| compound | symmetry | functional | lowest zone-centre optic mode frequency (negative when imaginary) [cm⁻¹] | electron-phonon coupling constant λ | mean free path of electrons at 300 K [nm] |
|---|---|---|---|---|---|
| cubic RuPdP | F-43m | DFT (PBEsol) | 241.6 | 0.195 | 18.98 |